{"formula": "AgScGe (13-40) surface", "sg": "P63/mmc, hexagonal", "xc": "DFT-r2SCAN", "electron work function [eV]": 4.26}